Calculated properties

[DD-r2SCANH] tetragonal MgMnSe2O8 in I-4m2, neutral Mg on the Se site (Mg_Se) (site 2 of 2), 36-atom simulation cell (remark: doubtful): theoretical maximum gap around the Fermi energy = 3.038 eV
[v2-sregTM] monoclinic IrRhP4 in Pc: median of the optical transition energies = 3.816 eV
[DFT-LDA] hexagonal CaZnGe in P-6m2, (11-20)-oriented surface, film thickness 8.4 Å (remark: doubtful: it includes the strain energy of another functional's geometry): surface energy σ = 1.33 J/m2
[rev-vdW-DF2] tetragonal LaPt2Zn2 in P4/mmm: average DOS within approximately ±0.4 eV of the Fermi level = 0.461 states/eV per atom
[HSE06+D3] monoclinic YHSe2 in P2_1/m: mean interlayer d-spacing = 8.489 Å
[r²SCAN] Fe4IrAl5, (110) surface slab, slab thickness of about 8 Å: average DOS within approximately ±0.2 eV of the Fermi level = 0.480 states/eV per atom, near-EF spin polarization = -31.08 %, maximum atom-resolved spin moment = 2.748 μB
[r2SCAN+rVV10] hexagonal LaNiSb in P6_3/mmc: cell volume per atom = 23.5 Å³ per atom
[r²SCAN] tetragonal SrMoNiP2 in I-4m2: elastic constant C33 = 103.8 GPa, elastic constant C44 = 25.47 GPa, ν_VRH = 0.290, polycrystalline longitudinal sound velocity = 5.132 km/s, S-wave velocity of the polycrystalline material = 2.790 km/s, θD^el = 349.8 K
[HSE] trigonal BaIrPdO6 in P312, (11-20)-oriented surface, film thickness 7.8 Å (remark: doubtful: the run may have ended in a false, metastable or unconverged electronic or spin state): electron affinity = 5.14 eV
[PET-OMat-S (machine-learned potential)] hexagonal dinickel germanide in P6_3/mmc, Fe-on-Ge substitution (Fe_Ge), sublattice concentration 1/12: substitutional energy = 1.09 eV
[GGA-PBEsol] monoclinic Hf2Nb3TiC6 in C2/m, (100)-oriented surface, film thickness 9.5 Å: theoretical VBM–CBM gap = 0.00 eV
[WC] PdTe2 in P-3m1, Ir substituting for Pd, 25% Ir: average DOS within approximately ±0.4 eV of the Fermi level = 0.418 states/eV per atom